According to rVV10, FeTiTe₄ (space group P2/m, monoclinic) (ε_biax = -3% in the (100) plane, all other strains zero) has a net spin moment of 0.00 μ_B/atom.